Simulation summary

The O atom (of those within 4 Å) whose 1s level changes most at an O vacancy (charge 0) in amorphous indium gallium oxide with an atomic In:Ga ratio of 1:2 was studied in r²SCAN with half a core hole (remark: such values missed their lab check; a learned potential made the glass; some sites may ionize in a larger cell; some sites include a lasting rearrangement of the glass), where its centroid of the O K-edge absorption (over 528 to 548 eV, with 1 eV broadening, calibrated to ZnO's measured peak, mean over the 4 sites where it's bonded to 3 Ga) equals 539.28 eV, its centroid of the O K-edge absorption (over 528 to 548 eV, with 1 eV broadening, calibrated to ZnO's measured peak, mean over the 9 sites where it's bonded to 2 In and 1 Ga) equals 538.73 eV, its centroid of the O K-edge absorption (over 528 to 548 eV, with 1 eV broadening, calibrated to ZnO's measured peak, mean over the 3 sites where it's bonded to 2 In and 2 Ga) equals 538.66 eV, its centroid of the O K-edge absorption (over 528 to 548 eV, with 1 eV broadening, calibrated to ZnO's measured peak, mean over the 14 sites where it's bonded to 1 In and 2 Ga) equals 539.08 eV, its shift of the onset of the O K-edge absorption (relative to the same atom without the defect, mean over 33 sites) equals -0.32 eV and its shift of the onset of the O K-edge absorption (relative to the same atom without the defect, lowest of 33 sites) equals -0.91 eV.

Within LAK with a full core hole on r²SCAN geometries, a hydroxyl's O at interstitial H (charge +1) in amorphous Ga-Zn oxide (Ga:Zn = 1:1) (remark: such values missed their lab check; a learned potential made the glass; some sites include a lasting rearrangement of the glass) is found to have a centroid of the O K-edge absorption (over 528 to 548 eV, with 1 eV broadening, calibrated to ZnO's measured peak, mean over the 6 sites where it's bonded to 2 Ga) of 539.70 eV, a centroid of the O K-edge absorption (over 528 to 548 eV, with 1 eV broadening, calibrated to ZnO's measured peak, mean over the 12 sites where it's bonded to 1 Ga and 1 Zn) of 539.48 eV, a centroid of the O K-edge absorption (over 528 to 548 eV, with 1 eV broadening, calibrated to ZnO's measured peak, mean over the 9 sites where it's bonded to 1 Ga and 2 Zn) of 539.54 eV, a centroid of the O K-edge absorption (over 528 to 548 eV, with 1 eV broadening, calibrated to ZnO's measured peak, mean over the 5 sites where it's bonded to 3 Zn) of 539.16 eV, a shift of the onset of the O K-edge absorption (relative to the same atom without the defect, mean over 32 sites) of 1.77 eV and a shift of the onset of the O K-edge absorption (relative to the same atom without the defect, lowest of 32 sites) of 0.49 eV.

The O atom (of those within 4 Å) whose 1s level changes most at an O vacancy (charge 0) in amorphous InGaZnO_x (In/Ga/Zn molar ratio 2/1/2) was studied in r²SCAN with a full core hole (remark: such values missed their lab check; a learned potential made the glass; some sites may ionize in a larger cell; some sites include a lasting rearrangement of the glass), where its centroid of the O K-edge absorption (over 528 to 548 eV, with 1 eV broadening, calibrated to ZnO's measured peak, mean over the 5 sites where it's bonded to 2 In, 1 Ga and 1 Zn) equals 538.33 eV, its centroid of the O K-edge absorption (over 528 to 548 eV, with 1 eV broadening, calibrated to ZnO's measured peak, mean over the 3 sites where it's bonded to 1 In and 2 Ga) equals 538.73 eV, its shift of the onset of the O K-edge absorption (relative to the same atom without the defect, mean over 27 sites) equals -0.25 eV and its shift of the onset of the O K-edge absorption (relative to the same atom without the defect, lowest of 27 sites) equals -1.26 eV.

The O atom (of those within 4 Å) whose 1s level changes most at an O vacancy (charge 0) in amorphous In-Ga oxide (In:Ga = 1:1) was studied in LAK with a full core hole on r²SCAN geometries (remark: such values missed their lab check; a learned potential made the glass; some sites may ionize in a larger cell; some sites aren't minima in HSE06; some sites include a lasting rearrangement of the glass), where its centroid of the O K-edge absorption (over 528 to 548 eV, with 1 eV broadening, calibrated to ZnO's measured peak, highest of 32 sites) equals 539.23 eV, its scatter (1σ) of the centroid of the O K-edge absorption (over 32 sites) equals 0.30 eV, its centroid of the O K-edge absorption (over 528 to 548 eV, with 1 eV broadening, calibrated to ZnO's measured peak, mean over the 5 sites where it's bonded to 3 Ga) equals 538.53 eV, its centroid of the O K-edge absorption (over 528 to 548 eV, with 1 eV broadening, calibrated to ZnO's measured peak, mean over the 11 sites where it's bonded to 2 In and 1 Ga) equals 538.39 eV, its centroid of the O K-edge absorption (over 528 to 548 eV, with 1 eV broadening, calibrated to ZnO's measured peak, mean over the 3 sites where it's bonded to 2 In and 2 Ga) equals 538.38 eV and its centroid of the O K-edge absorption (over 528 to 548 eV, with 1 eV broadening, calibrated to ZnO's measured peak, mean over the 3 sites where it's bonded to 3 In) equals 538.49 eV.

Within r²SCAN with a full core hole, the O atom (of those within 4 Å) whose 1s level changes most at an O vacancy (charge 0) in low-density a-InGaZnO4 model with ρ = 5.24 g·cm⁻³ (remark: such values missed their lab check; a learned potential made the glass; some sites aren't minima in HSE06; some sites include a lasting rearrangement of the glass) is found to have a centroid of the O K-edge absorption (over 528 to 548 eV, with 1 eV broadening, calibrated to ZnO's measured peak, mean over the 4 sites where it's bonded to 1 Ga and 2 Zn) of 538.67 eV, a centroid of the O K-edge absorption (over 528 to 548 eV, with 1 eV broadening, calibrated to ZnO's measured peak, mean over the 3 sites where it's bonded to 1 Ga and 3 Zn) of 538.78 eV, a centroid of the O K-edge absorption (over 528 to 548 eV, with 1 eV broadening, calibrated to ZnO's measured peak, mean over the 5 sites where it's bonded to 1 In and 2 Ga) of 538.61 eV, a centroid of the O K-edge absorption (over 528 to 548 eV, with 1 eV broadening, calibrated to ZnO's measured peak, mean over the 8 sites where it's bonded to 1 In, 1 Ga and 1 Zn) of 538.56 eV, a shift of the onset of the O K-edge absorption (relative to the same atom without the defect, mean over 33 sites) of -0.21 eV and a shift of the onset of the O K-edge absorption (relative to the same atom without the defect, lowest of 33 sites) of -0.71 eV.